First-principles data

When a single In adatom on bare TiN(111), ending in Ti is calculated with transition-state theory on r2SCAN+rVV10 with rev-vdW-DF2's prefactor (remark: this method missed its lab check on barriers; the program warned about an electronic state; the slab's magnetism may be an artefact; only a scale, as the barrier is under 3 kT), the adatom hop rate per path along the easy diffusion direction at 100 °C is 1.4e+11 s⁻¹, the adatom hop rate per path along the easy diffusion direction at 250 °C is 2.9e+11 s⁻¹ and the adatom hop rate per path along the easy diffusion direction at 400 °C is 4.2e+11 s⁻¹.
We ran r2SCAN+rVV10 on wurtzite-structure ZnO with 8.33% of its cation sites occupied by Ca ((0001) film at 0% biaxial strain, one quasi-random Zn44Ca4O48 cell, lowest unconstrained path found for polarization reversal in 48 formula units) and found that its average volume per cation in the transition-state structure is 24.49 Å3, its c/a ratio at the transition state is 1.615 and its computed bandgap energy (at the transition state) is 1.45 eV.
We ran r2SCAN ΔSCF on r2SCAN+rVV10 geometries on a C atom (bonded to 3 H and Pt; C-Pt 2.03 Å) of intact adsorbed Pt(MeCp)Me3 on bare GaAs (110) substrate (coverage 0.74 per nm²) (remark: its lab check passed, but had no case like this; partly dissociated, with a bond stretched by over 18%; less sure, as electrons probably drifted into a level that the hole pulls down) and found that its C 1s binding energy (referenced to the vacuum level of the adsorbate-free surface, calibrated to one measured line) is 289.56 eV.
When Si-site Co in 3C-silicon carbide (space group F-43m) (neutral, 1 unpaired electron) is calculated with PBEsol (remark: rough, as its spin state depends on the k-points; rough, as an atom is too loosely held to be harmonic), the on-site IFC of Co (softest axis) is 17.7 eV/Å², the intermediate principal on-site spring constant k_mid of cobalt is 17.8 eV/Å² and the on-site spring constant k_max of cobalt in the direction of greatest stiffness is 17.8 eV/Å².
When an O atom (bonded to 4 Hf at 2.03 to 2.77 Å; 2.6 Å from the defect's centre; 1.1 Å into the amorphous HfO2 from the SiO2/HfO2 interface nearest the channel's upper face) at an O vacancy (charge 0; 1.5 Å into the amorphous HfO2 from the SiO2/HfO2 interface nearest the channel's upper face) in a stack of HfO2/SiO2 (IL)/Si(110) is calculated with HSE06 ΔSCF (remark: atoms' shifts narrowly missed their lab check; one small model of the interface; includes this model's interface dipole), the O 1s XPS chemical shift from the mean line inside the amorphous SiO2 on the top face of the channel in the defect-free stack is -1.21 eV.
We ran binary-encounter-Bethe (BEB) theory on G0W0 levels//ωB97X-D3(BJ) on gaseous TaCl5(NMe3) (name: pentachloro(trimethylamine)tantalum) (remark: not checked against measurements) and found that its maximum total ionisation cross section by electron impact is 33.2 Å² and its peak position of the electron-impact ionization cross section is 70 eV.
When a free-standing 0.65 nm thick (0001) film of Os (space group P63/mmc) (3 atomic layers, with 7.7 N atoms/nm² adsorbed in an ordered layer on the top face, 300 K, current along [11-20]) is calculated with r²SCAN (remark: not checked against measurements), the Sharvin conductance per width GSh/W at a Fermi-level offset of -0.2 eV is 8.43 G₀/nm, the Sharvin conductance per width GSh/W at a Fermi-level offset of -0.1 eV is 9.29 G₀/nm, the Sharvin conductance per width GSh/W at a Fermi-level offset of +0.1 eV is 9.34 G₀/nm and the Sharvin conductance per width GSh/W at a Fermi-level offset of +0.2 eV is 8.88 G₀/nm.
We ran transition-state theory on ωB97M-V//r2SCAN+rVV10 with a CCSD(T) cluster correction on the reaction O-H* + O-TiI3* → (O)2TiI2* + HI (later ligand exchange; following O-H* + TiI4 → O-TiI3* + HI; the grafted Ti is bonded to one O and one OH of the surface) on a-SiO2 surface, OH coverage 4.1 nm⁻² (1.45 nm² cell) (remark: r2SCAN+rVV10 missed its lab check on barriers; one patch of a glass that a learned potential made) and found that its log10 k (k in s⁻¹) at 100 °C is 4.8, its log10 k (k in s⁻¹) at 200 °C is 6.3, its log10 k (k in s⁻¹) at 300 °C is 7.3 and its log10 k (k in s⁻¹) at 400 °C is 8.0.